Formula & Case & Theory & Remark & Result \\
\hline
oxygen vacancy in amorphous Ga–Zn–O (Ga:Zn = 2:1) & 168-atom sample no. 1 & r2SCAN & a learned potential made the glass; not checked against measurements & mean energy over all O sites, relative to the most stable form found (charge +2, each only locally relaxed) 2.31 eV; standard deviation of the energy over all O sites (charge +2, each only locally relaxed) 0.92 eV \\
H interstitial in 3:1:1 (In:Ga:Zn) amorphous In-Ga-Zn oxide & 168-atom sample no. 2 & r2SCAN & a learned potential made the glass; not checked against measurements & mean energy over all O sites, relative to the most stable form found (charge +1) 0.90 eV; standard deviation of the energy over all O sites (charge +1) 0.40 eV \\
H interstitial in 1:2:1 (In:Ga:Zn) amorphous In-Ga-Zn oxide & 171-atom sample no. 6 & r2SCAN & a learned potential made the glass; not checked against measurements & mean energy over all O sites, relative to the most stable form found (charge +1) 0.87 eV; standard deviation of the energy over all O sites (charge +1) 0.40 eV \\